zinc-blende gallium monoarsenide, missing gallium atom neighboring a boron atom occupying a gallium lattice site ($\mathrm{v_{Ga}}$–$\mathrm{B_{Ga}}$), charge -1, spin 1, about Cs symmetry, nucleus: As with 4 Ga at 2.45 to 2.48 Å, 7.9 Å from the atom with the most spin, mean of 2 alike by DFT-HSE06 -> arsenic-75 quadrupolar coupling constant C$_Q$ 12.6 MHz, η$_Q$ 0.80, local spin population from Voronoi analysis 0.041 electrons, N$_s$↑ − N$_s$↓ in the atom's PAW sphere 0.001 electrons, integrated p spin density inside the atomic PAW sphere 0.024 electrons